Calculated properties

gas-phase dissociation FeCpH → FeCp + H; ωB97M-V//ωB97X-D3(BJ) (remark: not checked against measurements; a ground state's spin is unsure); ΔE_diss(0 K) 3.28 eV
α-cristobalite SiO2(101) slab terminated with F at an areal density of 4.9 nm⁻², etch step (*O)3SiF + CHF3(g) → (*O)2SiF2 + *OCHF2 (CHF3 breaking the Si-O back bond), 1.63 nm² slab model; transition-state theory on RPBE//r2SCAN+rVV10 (remark: r2SCAN+rVV10 missed its lab check on barriers); log10 of the elementary-step rate per free surface site in s⁻¹ from the gas at p = 1 Torr and T = 25 °C -50.9; log10 of the elementary-step rate per free surface site in s⁻¹ from the gas at p = 1 Torr and T = 250 °C -28.2; log10 of the elementary-step rate per free surface site in s⁻¹ from the gas at p = 1 Torr and T = 600 °C -15.8
baddeleyite-type hafnium oxide, Na_Hf defect, q = -3, defect density 1×10²⁰ cm⁻³, without phonon-carrier scattering, orientational average; HSE06 (partly with r2SCAN force constants) + T-matrix and Boltzmann transport (remark: the same calculation in r2SCAN missed its lab check on dopants that give free carriers; the host's anharmonic force constants fit less well than usual); lattice thermal conductivity at 300 K with defect scattering from the mass difference only 12.2 W/m-K
4-formula-unit SrTiO3 perovskite supercell with 1 La substituted for Sr and 1 N for O, lowest-energy configuration found, zero stress, space group P1, pseudocubic axes a ≤ b ≤ c, single-domain response at 0 K and constant strain; r2SCAN+rVV10 with PBEsol's Born charges and ε∞ (remark: this method missed its lab check; the cell is polar, so this may be a frozen ferroelectric's response; omits the quantum motion that keeps real SrTiO3 non-polar); lowest principal value of the static dielectric constant κ 124; median eigenvalue of the static permittivity tensor εs 197; largest eigenvalue of the static dielectric tensor 305
the reaction Sc(MeCp)2* → Sc(MeCp)* + (MeCp)* on Al/Sc-terminated Al3Sc(111); RPBE//rev-vdW-DF2 (remark: this method puts whole depositions too far uphill); reaction energy with each species adsorbed separately -0.30 eV
gas-phase reaction Mo(MeCp)(CO)(NO) + HOSiH2OSiH2OH → MoH(OSiH2OSiH2OH)(MeCp)(CO)(NO), second reactant: a molecular model of a pair of neighbouring silanols; surface modeled: silica; transition-state theory with Eckart tunneling on PW6B95-D3(BJ)//ωB97X-D3(BJ) (remark: not checked against measurements; a proton relay through the neighboring OH wasn't searched, and can be far lower; overstated, as the saddle lies below the reactants); log10 of the high-pressure-limit rate constant (cm³ molecule⁻¹ s⁻¹) at 100 °C -11.9; log10 of the high-pressure-limit rate constant (cm³ molecule⁻¹ s⁻¹) at 200 °C -13.0; log10 of the high-pressure-limit rate constant (cm³ molecule⁻¹ s⁻¹) at 300 °C -13.7; log10 of the high-pressure-limit rate constant (cm³ molecule⁻¹ s⁻¹) at 400 °C -14.2
orthorhombic CoLuC2 in Amm2, orthorhombic, a is the shortest and c the longest lattice vector; RPBE + Boltzmann transport with electron-phonon scattering (remark: the same calculation in r2SCAN missed its lab check on Hall coefficients for a constant mean free path; so anisotropic that a polycrystal's value can lie far from the mean); low-field ordinary Hall constant at 295 K for a field applied along the a direction (positive if hole-like) 6.25 ×10⁻¹⁰ m³/C; ordinary Hall effect (OHE) coefficient in a weak b-axis magnetic field at 295 K (negative for electrons) -0.438 ×10⁻¹⁰ m³/C; low-field ordinary RH (295 K, H ∥ c) -4.19 ×10⁻¹⁰ m³/C; directionally averaged low-field Hall coefficient R0 at T = 295 K 0.541 ×10⁻¹⁰ m³/C
Al(C2H5)3_ad on the NiAl(110) facet terminated by both Al and Ni and already bearing Cl adatoms at an areal density of 6.4 nm⁻², lateral cell area: 0.94 nm²; rev-vdW-DF2 (remark: the layer rearranges into a higher form than its reference, and a lower one may exist; it may split as it lands; the search may have missed a lower arrangement of the layer); largest Al-C bond length inside the adsorbate 2.04 Å; longest intra-adsorbate C-C bond length 1.54 Å